Calculated properties

tetragonal ordered Cd₀.₈Mg₀.₂S (I-4m2, no. 119); DFT (r2SCAN) (remark: without LO-TO splitting); top zone-centre optical mode: 363 cm-1